Calculated properties

Crystal  Space group  Case  Functional  Remark  E$_{form}$ [eV]
Mg$_6$Pd$_5$Sn  C2/m  neutral Pd vacancy (V$_\text{Pd}$) (site 3 of 3), 24-atom supercell, referenced to the pure elements  rev-vdW-DF2  doubtful: it includes the strain energy of another functional's geometry  1.47
GeCr2VSe6  R3  neutral V vacancy, 40-atom cell, from the pure elements  PBEsol  -  2.26